DFT results

YRu6As4 (P-6m2), Pb_As (9-fold site), 1 out of 12 | r2SCAN+SOC (remark: doubtful: it includes the strain energy of another functional's geometry) | ΔE_sub 3.33 eV
KFeCl4 (P21/c), (001) surface, 4.9 Å film | PBEsol | ionization potential (IP) 6.97 eV
La6In2C (Fm-3m), Cd substituting for In, 1 in 8 | HSE06 (remark: doubtful: the cells may differ in a second way, such as a distortion that only some of them made, so their differences needn't come from the stated change) | D(E) averaged from about 0.4 eV below to about 0.4 eV above E_F 0.765 states/eV per atom
Cs2KNiF6 (Fm-3m), Rb_Cs, 1 out of 8 | r²SCAN | lattice parameter along the a axis 8.941 angstrom | average distance from the dopant site to its 12 nearest neighbors 3.142 angstrom | change in cell volume per atom 0.925 %
Al2PAs (P4/mmm) | GFN1-xTB (tight binding) | average volume per atom 16.7 Å3/atom
Ti2CoNiSi2 (Pmc21), neutral V_Ni, relative to the pure elements, supercell of 24 atoms | PBEsol | formation energy E_f 2.65 eV
ZrSnPt2S8 (P-3m1), neutral Sn_S (site 2 of 4), relative to the pure elements, supercell of 36 atoms | rev-vdW-DF2 | formation energy E_f 1.46 eV
Cs2N3Br (P4/mbm) | r²SCAN | average volume per atom 27.8 Å3/atom
Cu2GeS3 (copper germanium sulfide) (Imm2) | MS-PBEl | D(E) averaged from about 0.4 eV below to about 0.4 eV above E_F 0.111 states/eV per atom
Fe5Ga2Si (I4/mmm) | PBEsol | formation energy per atom -0.27 eV/atom
Ta3W2Mo (Pm), neutral V_Mo, 36-atom host supercell | r²SCAN | D(E) averaged from about 0.4 eV below to about 0.4 eV above E_F 0.783 states/eV per atom
NbMoGe4 (C2/m), Re_Mo, 1 out of 6 | r²SCAN | lattice parameter along the a axis 8.981 angstrom | lattice constant b 3.340 angstrom | unit-cell parameter c 6.717 angstrom | average distance from the dopant site to its 10 nearest neighbors 2.731 angstrom | change in cell volume per atom -0.354 %